DFT results

Calculations on α-diantimony tritelluride with r2SCAN+rVV10 yield a computed smallest direct gap of 0.29 eV.
Calculations on ScMo2S4Cl3 (#149) with HSE yield a computed smallest direct gap of 2.16 eV and a computed energy gap including spin-orbit interaction of 2.05 eV.
Calculations on Bi2OSe2 (#129) with optB86b-vdW yield a computed smallest direct gap of 0.81 eV.
Calculations on brannerite-type magnesium metavanadate with HSE yield a computed smallest direct gap of 4.17 eV.
Calculations on Al2WO6 (P42/mnm) with HSE yield a computed smallest direct gap of 3.05 eV and a computed energy gap including spin-orbit interaction of 3.05 eV.
Calculations on FeRuSi3 (#14) with HSE yield a computed smallest direct gap of 1.22 eV.
Calculations on WBO4 (#38) with HSE yield a computed smallest direct gap of 2.46 eV and a computed energy gap including spin-orbit interaction of 1.84 eV.
Calculations on YScTe2Se2 (C2/c) with HSE yield a computed smallest direct gap of 1.22 eV.